Calculated properties

PBEsol+DMFT predicts that orthorhombic InVO₄ (at 5 GPa) has a largest lasting magnetic moment of any d shell in the paramagnetic regime of 0.020 μB and a maximum instantaneous local moment of a d shell of 1.477 μB.
SevenNet-l3i5 (machine-learned potential) predicts that monoclinic YAuSn₂S₄ in No. 10 (remark: without LO-TO splitting) has a highest phonon wavenumber at q = 0 (without LO–TO splitting) of 261 cm-1.
HSE06 predicts that hexagonal Ti₄InAs₃ in No. 194 has an average DOS within approximately ±0.4 eV of the Fermi level of 0.459 states/eV per atom.
r2SCAN+rVV10 predicts that CuCoBr2I2 in P1 (remark: doubtful: it includes the strain energy of another functional's geometry) has a formation energy from the elements of -0.56 eV atom⁻¹.
PET-OMAD-S (machine-learned potential) gives trigonal In₈N₃As₄P in No. 156 a Hill-averaged shear modulus GH of 20.27 GPa, a polycrystalline Young's modulus (Hill) of 55.44 GPa, an elastic stiffness constant C11 of 100.3 GPa, an elastic stiffness constant C12 of 52.68 GPa, an elastic stiffness constant C13 of 47.31 GPa and an elastic stiffness constant C33 of 136.9 GPa.
PET-OMAD-S (machine-learned potential) predicts that monoclinic CsRb₃Pb₂Sn₂ in No. 6 has a Hill-averaged shear modulus GH of 8.37 GPa, a polycrystalline Young's modulus (Hill) of 20.71 GPa, a VRH Poisson's ratio of 0.238, a vL (polycrystal) of 2.184 km s⁻¹, a shear sound speed (polycrystalline) of 1.281 km s⁻¹ and a θD from elastic constants of 121.2 K.
r²SCAN gives orthorhombic Ca₂LaPt₂PdGa₃ in No. 38 (at 3 GPa) a mean atomic volume of 19.8 Å3/atom.
rev-vdW-DF2 predicts that trigonal Zr₅Se₈Te₂ in No. 156 has a formation energy from the elements of -1.27 eV atom⁻¹.
PBEsol+D3(BJ) gives tetragonal U₂Cu₄P₅ in No. 139 a formation energy from the elements of -0.51 eV atom⁻¹.
MACE-MPA-0 (machine-learned potential) gives monoclinic CaNb₂Se₆ in No. 12 a formation energy from the elements of -0.82 eV atom⁻¹.
SevenNet-l3i5 (machine-learned potential) gives cubic Ba₆ZrO₈ in No. 225 a mean atomic volume of 21.6 Å3/atom.
HSE06 gives cubic La₂AgGa in No. 225 a formation energy from the elements of -0.47 eV atom⁻¹.
MACE-MPA-0 (machine-learned potential) gives trigonal TiNi₂Si₆ in No. 164 a mean atomic volume of 14.5 Å3/atom.
r2SCAN+D4 gives C5H8N4O4 in Cc (at 2 GPa) an electron effective mass m* of 3.50 mₑ.
r2SCAN+SOC gives tetragonal Sc₃Cu₂Hg in No. 123 a mean atomic volume of 18.3 Å3/atom.
PBEsol predicts that rhombohedral GeBi₂Se₂Te₂ in No. 166 (remark: without LO-TO splitting) has a highest phonon wavenumber at q = 0 (without LO–TO splitting) of 156 cm-1.